Computed values

We ran r²SCAN+rVV10 on MnYLaKO5 (Imm2) (remark: doubtful: the cell and its end members may not have kept one structure) and found that its formation energy referenced to the Immm phases of KY2MnO5 and KLa2MnO5 is 13.29 meV per atom.